Calculated properties

r2SCAN meta-GGA run on MnCoSb2 (10-12) (space group #164) finished: surface energy = 0.96 J/m2
r2SCAN+rVV10 run on LaReB4 (010) (space group #55) finished: surface energy = 2.25 J/m2
r2SCAN+rVV10 run on Cs2HfTe3 (101) (space group #63) finished: surface energy = 0.31 J/m2
r2SCAN meta-GGA run on Cs2AgBiCl6 double perovskite (100) finished: surface energy = 0.22 J/m2